Simulation summary

| formula | method | remark | result |
|---|---|---|---|
| lone strontium atom on a free-standing one-layer 1H-MoS$_2$ membrane with one missing S atom in the top face | HSE06+rVV10 on r2SCAN+rVV10 geometries | the same calculation in r2SCAN+rVV10 missed its lab check; an electronic state is unsure | energy relative to the free atom (at the transition state for passing through) 4.27 eV; energy relative to an adatom on the pristine sheet (at the transition state for passing through) 5.91 eV |
| one Mg adatom on free-standing monolayer h-BN with a four-atom hole (one N and its three neighbours) whose 6 rim atoms are replaced by O | r2SCAN+rVV10 | this method missed its lab check; the saddle is unconfirmed | energy relative to the free atom (at the transition state for passing through) 0.71 eV; energy relative to bulk Mg (at the transition state for passing through) 2.52 eV; energy relative to an adatom on the pristine sheet (at the transition state for passing through) 0.85 eV |
| single Mo adatom on suspended graphene with a tetravacancy made by removing one C atom and its three neighbours, each of its 6 edge atoms terminated by one H | HSE06+rVV10 on r2SCAN+rVV10 geometries | the same calculation in r2SCAN+rVV10 missed its lab check; may not be converged | energy relative to the free atom (at the transition state for passing through) -1.31 eV; energy relative to an adatom on the pristine sheet (at the transition state for passing through) -1.04 eV |
| Sn/1H-MoS$_2$ free-standing monolayer with one S2 double vacancy, both S atoms of a column removed (one Sn atom) | r2SCAN+rVV10 | this method missed its lab check; the top is a crossing of two electronic states | energy relative to the free atom (at the transition state for passing through) 0.72 eV; energy relative to bulk Sn (at the transition state for passing through) 4.11 eV; energy relative to an adatom on the pristine sheet (at the transition state for passing through) 1.91 eV |
| one Ti atom on free-standing monolayer GaSe with one Se vacancy in the upper face | RPBE on r2SCAN+rVV10 geometries | the same calculation in r2SCAN+rVV10 missed its lab check; may not be converged | energy relative to the free atom (at the transition state for passing through) -2.54 eV; energy relative to an adatom on the pristine sheet (at the transition state for passing through) -1.56 eV |
| single Sc atom on free-standing monolayer 1H-MoSe$_2$ with a V_MoSe6 vacancy complex (one Mo and its six Se neighbours missing) | HSE06+rVV10 on r2SCAN+rVV10 geometries | the same calculation in r2SCAN+rVV10 missed its lab check; may not be converged; includes a lasting relaxation of the sheet; the empty opening is metastable | energy relative to the free atom (at the transition state for passing through) -6.39 eV; energy relative to an adatom on the pristine sheet (at the transition state for passing through) -4.78 eV |
| lone gallium atom on a free-standing one-layer 1H-NbS$_2$ membrane with one missing S atom in the top face | RPBE on rev-vdW-DF2 geometries | the same calculation in r2SCAN+rVV10 missed its lab check | energy relative to the free atom (at the transition state for passing through) 0.87 eV; energy relative to an adatom on the pristine sheet (at the transition state for passing through) 3.72 eV |
| one S atom on free-standing pristine hexagonal bilayer SiO2 | r2SCAN+rVV10 | r2SCAN+rVV10 missed the one such barrier measured | energy relative to the free atom (at the transition state for passing through) 0.42 eV |
| lone lithium atom on a free-standing one-layer 1H-WS$_2$ membrane with one missing S atom in the top face | RPBE on r2SCAN+rVV10 geometries | the same calculation in r2SCAN+rVV10 missed its lab check; the path crosses beside the opening | energy relative to the free atom (at the transition state for passing through) 3.40 eV; energy relative to an adatom on the pristine sheet (at the transition state for passing through) 4.35 eV |
| one Sr atom on free-standing pristine monolayer 1T-PtSe2 | RPBE on r2SCAN+rVV10 geometries | the same calculation in r2SCAN+rVV10 missed its lab check; may not be converged | energy relative to the free atom (at the transition state for passing through) 0.68 eV |
| free-standing defect-free H-phase WSe$_2$ monolayer with one W adatom, at 2% biaxial tensile strain | HSE06+rVV10 on r2SCAN+rVV10 geometries | the same calculation in r2SCAN+rVV10 missed its lab check; the top is a crossing of two electronic states | energy relative to the free atom (at the transition state for passing through) -1.01 eV |
| one antimony atom on free-standing graphene with a six-atom hole (one ring) whose 6 rim atoms each carry one fluorine atom | rev-vdW-DF2 on r2SCAN+rVV10 geometries | the same calculation in r2SCAN+rVV10 missed its lab check; the highest hop lies on one face, not in the crossing | energy relative to the free atom (at the transition state for passing through) 1.18 eV; energy relative to an adatom on the pristine sheet (at the transition state for passing through) 1.36 eV |